Calculated properties

Crystal; Symmetry; Case; Method; Remark; Magnetic moment [μB per atom]
CoPd₃Ni₃(010) surface; Imm2, no. 44; 8.9 Å film; PBEsol; -; 0.7
CaMnIrGe₂; I4̄m2, no. 119; -; HISS; -; 0.7
L12 Fe₃Ni(111) surface; -; 4.0 Å film; optB86b-vdW; -; 2.2
GdBi; Fm-3m; -; MS-B86bl; -; 3.5
NiFe; -; (110) surface slab, about 10 Å thick ({110} on the underlying cubic axes), with Mn for the outermost Fe; HSE06; doubtful: the cells may be in different spin or electronic states, so their differences needn't come from the stated change; 2.0
gamma′-Ni3Al; Pm-3m; (311) surface, 5.3 Å film; r2SCAN; -; 0.3
Mn2ZnGa; Fm-3m; (110) surface, 8.3 Å film; LDA; -; 1.6
ErPd2Si2; I4/mmm; (100) surface, 4.1 Å film; PBEsol; -; 0.5